DFT results

TASK run on missing O atom near the interface of SiO₂ on a relaxed Si₀.₂₅Ge₀.₇₅(001) substrate, a-SiO₂ side, 5.4 Å from interface 1, site with 2 Si nearest neighbors (remark: one site in one model; shallow levels aren't counted) finished: lowest-energy charge state over the entire Si₀.₂₅Ge₀.₇₅ bandgap = 0.00 e